{"formula": "monoclinic Ge4Si", "sg": "C2/m", "xc": "PET-MAD-S 1.6 (machine-learned potential)", "atomic volume [Å^3/atom]": 22.3}
{"formula": "hexagonal Sc3Ti3FeBi2", "sg": "P-62m", "xc": "PET-OMat-S (machine-learned potential)", "atomic volume [Å^3/atom]": 20.7}
{"formula": "rhombohedral BaPd2Au", "sg": "R-3m", "xc": "PET-OMAD-S (machine-learned potential)", "atomic volume [Å^3/atom]": 24.0}
{"formula": "NbP4", "sg": "C2/c", "xc": "r2SCAN meta-GGA", "atomic volume [Å^3/atom]": 17.4}